First-principles data

1. Cs2GeF2BrCl3 (space group Fmm2, #42): r2SCAN meta-GGA (remark: doubtful: the cell and its end members may not have kept one structure) E_mix (ref. Cs2GeF2Cl4 and Cs2GeF2Br4, both I4/mmm) 2.243 meV per atom
2. Cs2GeF2Br2Cl2 (space group Fmmm, #69): AM05 (remark: doubtful: it includes the strain energy of another functional's geometry) E_mix (ref. Cs2GeF2Cl4 and Cs2GeF2Br4, both I4/mmm) 2.119 meV per atom
3. Cs2GeF2Br3Cl (space group Fmm2, #42): AM05 (remark: doubtful: it includes the strain energy of another functional's geometry) E_mix (ref. Cs2GeF2Cl4 and Cs2GeF2Br4, both I4/mmm) 1.727 meV per atom